DFT results

Within DFT-LDA, Sc3Zr5N8 (R-3m, No. 166) (compare: mixture) is found to have a volume in LDA of 11.30 Å³ per atom and a formation energy in LDA of -2.239 eV per atom.